Crystal & Symmetry & Functional & Computed smallest direct gap [eV] \\
\hline
ordered Sn0.5Ge0.5O2 & Cmmm, No. 65 & GW (G0W0 from PBE) & 2.565 \\